DFT results

Calculations on acetic acid adsorbed on clean TiN(100) surface (1.16 nm² supercell) with r²SCAN+rVV10 (remark: its electronic state is in doubt) yield a change in the cell's dipole moment on adsorption (positive if its positive end points outward) of 0.25 e Å, a change in work function upon adsorption of -0.40 eV, a ZPE correction to E_ads of -0.02 eV and an adsorption entropy from harmonic vibrational frequencies at 250 °C and 1 bar of -171 J/(mol K).
With r²SCAN+rVV10, we obtain for P42/nmc-phase HfO2 whose cation sites are 6.25% Fe and whose O sites are 1.56% vacant, the vacancies compensating the dopant (cell and ions relaxed to zero stress, single Hf30Fe2O63 SQS cell) (remark: this method missed its lab check; the tetragonal cell is distorted, and is tetragonal only on average) an εr^S (static, mean) of 30.9, a lowest principal low-frequency permittivity at constant strain, electronic plus ionic of 19.6, an intermediate principal low-frequency dielectric constant at constant strain, ionic plus electronic of 29.6 and a maximum principal value of the clamped static dielectric tensor (constant strain) of 43.4.
Calculations on Si-Ge bond oxidation by H2O2 + NH3 in water (SiGe, cluster model Si(GeH3)(OH)2-GeH3) (3 additional explicit water molecules, 1 M preassociated etchant, stepwise oxidation) with PBE0-D3(BJ)/SMD//B3LYP-D4 (remark: this method missed its lab check; ωB97M-V's barriers for Ge and SiGe are far above those from measured etch rates) yield a ΔG‡(25 °C, largest rise from reactants or any earlier minimum) of 40.6 kJ/mol and a log10 of the per-bond transition state theory rate in s⁻¹ at 25 °C with 1 M preformed etchant complex of 5.7.
With optB88-vdW//rev-vdW-DF2, we obtain for the reaction Rh(acac)(CO)2* → Rh(CO)2* + acac* on Rh(111) precovered with 10.2 Si per nm² (1.57 nm² cell, acac: acetylacetonate) (remark: the same calculation in rev-vdW-DF2 missed its lab check on clean surfaces' barriers) an ETS − EIS, with the adsorbed reactant as initial state of 0.24 eV and an apparent activation energy relative to the gas-phase reactant of -2.79 eV.